Calculated properties

r2SCAN molecular dynamics gives the recoil ejection of O from the surface of fluorinated bixbyite In2O3(111), with 10.1 F per nm² (oxygen at a depth of 2.36 Å from the slab's highest atom, attached through 4 O–In bonds, recoiling perpendicularly outward, 0 K, 1.78 nm² cell) (remark: not checked against measurements) an estimated residual outward kinetic energy of O after escape, for a recoil energy of 8.522 eV of 0.24 eV and an estimated residual outward kinetic energy of O after escape, for a recoil energy of 9.911 eV of 1.98 eV.